First-principles data

low-density amorphous InGaZnO4 (5.53 g/cm³), Ga atom (bonded to 4 O; 3.76 Å from the defect) at interstitial H (charge +1; as a hydroxyl; nearest metals Zn at 2.3 Å, Zn at 2.4 Å, In at 2.5 Å, Ga at 2.7 Å and Ga at 3.4 Å); HSE06 on r²SCAN geometries (remark: such values missed their lab check; a learned potential made the glass); quadrupole interaction constant C_Q of the ⁷¹Ga nucleus 16.5 MHz